We ran DFT (PBEsol) on InGaSb2 (space group P3m1) (remark: doubtful) and found that its shear modulus (VRH average) is 23.98 GPa, its Young's modulus E in the Hill approximation is 61.28 GPa, its stiffness matrix element C11 is 79.68 GPa, its stiffness matrix element C12 is 31.02 GPa, its stiffness matrix element C13 is 23.56 GPa and its stiffness matrix element C33 is 98.24 GPa.
When the Sb_Al^{0} defect (site 4 of 4) in GaAl2Sb3 (space group P3m1) (36-site supercell) is calculated with DFT (PBEsol), the calculated energy gap between occupied and unoccupied states is 0.000 eV.